tantalum telluride (TaTe4) in P4/mcc, No. 124, (100)-oriented surface, thickness t = 13.2 Å by PBE → surface energy 0.10 J/m2
PbSbAsO6 in P312, No. 149 by LDA → computed E_gap 1.72 eV
W2SeTe3, atomically thin sheet by LDA (remark: doubtful) → conduction band minimum below the vacuum level 4.64 eV
4H-SnS2, P(S) center (site 1 of 2), 1/16 substitution by PBE+D3(BJ) → ΔE_sub 2.26 eV
ZrTiGe2O8 in Immm, No. 71 by PBEsol → density 5.420 g/cm^3, average nearest-neighbor distance ⟨dNN⟩ 1.930 Å, a-axis lattice constant 5.946 Å, lattice parameter b 6.461 Å, c lattice constant 6.576 Å, mean nearest-neighbour (NN) distance of titanium for a coordination number of 6 1.964 Å
thorium nitride (ThN), thin film exposing the (001) face, ~13 Å thick, outermost Th replaced by Hf by PBEsol → near-Fermi-level density of states (DOS, window half-width ≈ 0.2 eV) 0.433 states/eV per atom
Si3GeN4O2 in P1, No. 1 by SevenNet-0 (machine-learned potential) → Debye temperature from elastic constants 698.8 K
intermetallic Co3Pd in Imm2, No. 44 by LDA → net spin moment 1.34 μ_B/atom
Pt12PdAu2 in C2/m by EAM (force field) → average volume per atom 15.3 A^3/atom
cadmium telluride (CdTe), thin film exposing the (110) face, thickness t ≈ 12 Å by HSE06@PBE → conduction band minimum below the vacuum level 3.83 eV
intermetallic SrZn4Cu in Cmmm, No. 65 by PET-OMAD-S (machine-learned potential) → polycrystalline shear modulus in the Voigt-Reuss-Hill approximation 35.41 GPa, E_VRH 90.46 GPa, ω_max(Γ) of the simulation cell 221.5 1/cm, energy relative to the composition-weighted average of SrCu5 and SrZn5 in their P6/mmm forms -18.95 meV per atom, Poisson's ratio νH in the Hill approximation 0.277, polycrystalline P-wave velocity 4.165 km/s
HgZnSeTe in R3m, No. 160 by LDA → average volume per atom 27.2 A^3/atom
WZ GaAs, (10-10)-oriented surface, thickness t = 13.8 Å by PBEsol → conduction band minimum below the vacuum level 4.08 eV [expt.: GaAs (cubic, F-43m): electron affinity 4.07 eV]
TiHfCN in R3m, No. 160, neutral C(N) center, supercell size: 28 atoms by MS2 → near-Fermi-level density of states (DOS, window half-width ≈ 0.4 eV) 0.272 states/eV per atom
ZnSiP2 in P3m1, No. 156, (11-20)-oriented surface, thickness t = 7.6 Å by PET-OMat-S (machine-learned potential) → surface energy 0.49 J/m2
TiSiC2 in P3m1, No. 156 by PBEsol (remark: without LO-TO splitting) → highest optical phonon frequency at Γ 722 1/cm
2H-WTe2 in P63/mmc, sheet, 3 layers by rSCAN → valence band maximum below the vacuum level 4.79 eV
Al4In2Ga2Te3Se5 in Pm, No. 6 by MACE-MPA-0+D3(BJ) (machine-learned potential) → bulk modulus B 27 GPa
Mg2ZnPd in Fm-3m, (110) surface, 6.9 Å film by rev-vdW-DF2 → near-Fermi-level density of states (DOS, window half-width ≈ 0.2 eV) 0.422 states/eV per atom
intermetallic NiCu in C2/m, No. 12 by LDA (remark: doubtful) → near-Fermi-level density of states (DOS, window half-width ≈ 0.2 eV) 1.030 states/eV per atom
PbSi3C4 in P3m1, No. 156 by PBEsol → bulk modulus B 179 GPa
SrSnN2 in P4/nmm, (100) surface, 4.0 Å film by SevenNet-0+D3(BJ) (machine-learned potential) → surface energy 0.94 J/m2
PdNi3Si4 in P21/m, neutral O interstitial, 32-atom cell, from the pure elements by r2SCAN (remark: doubtful: it includes the strain energy of another functional's geometry) → formation energy 0.32 eV
B2NP in R3m by GFN1-xTB (tight binding) → average volume per atom 9.0 A^3/atom
CsCl-type CoAl by SevenNet-0 (machine-learned potential) → average volume per atom 11.6 A^3/atom
chromium tantalum nitride (CrTaN2) in Cm, No. 8, (010)-oriented surface, thickness t = 4.1 Å by PBEsol (remark: not the ground state) → near-Fermi-level density of states (DOS, window half-width ≈ 0.2 eV) 0.698 states/eV per atom, spin polarization around the Fermi energy -12.46 %, highest spin moment of any atom 1.250 Bohr magnetons
FeI2 in P-3m1, sheet, 2 layers by rev-vdW-DF2 (remark: not the ground state) → near-Fermi-level density of states (DOS, window half-width ≈ 0.2 eV) 1.105 states/eV per atom, spin polarization around the Fermi energy -96.75 %, highest spin moment of any atom 3.361 Bohr magnetons
tetrataenite (NiFe), (101)-oriented surface, thickness t = 12.1 Å by EAM (force field) → surface energy 1.76 J/m2
AuInTe2 in R3m by PET-OMat-S (machine-learned potential) → polycrystalline shear modulus in the Voigt-Reuss-Hill approximation 10.72 GPa, E_VRH 28.69 GPa, elastic stiffness constant C11 68.60 GPa, elastic stiffness constant C12 42.72 GPa, elastic stiffness constant C13 10.61 GPa, elastic stiffness constant C33 33.55 GPa
BeZnSTe in Cm, (010) surface, 9.7 Å film by PBEsol → valence band maximum below the vacuum level 5.67 eV
Cd4Te3S in P-43m, No. 215 by PBEsol+D3(BJ) → hole effective mass mh* harmonically averaged over directions 0.166 m_0, polycrystalline shear modulus in the Voigt-Reuss-Hill approximation 11.08 GPa, E_VRH 30.87 GPa, energy relative to the composition-weighted average of CdTe and CdS in their F-43m forms 22.96 meV per atom, Poisson's ratio νH in the Hill approximation 0.393, polycrystalline P-wave velocity 3.297 km/s
intermetallic Li3GdAg4 in Im-3m, No. 229 by PET-OMat-S (machine-learned potential) → bulk modulus B 42 GPa